First-principles data

We ran r²SCAN on Bi2Mo3O12 [Pbcn, no. 60] and found that its energy of formation is -1.89 eV/atom.
When CeNbRu2 [P4/mmm, no. 123] is calculated with r²SCAN, the largest atomic moment is 0.46 μB, the magnetisation is 0.10 T, the size of the spin polarisation at Fermi level is 19 % and the lead of parallel spins over the best other order is 7 meV per magnetic atom.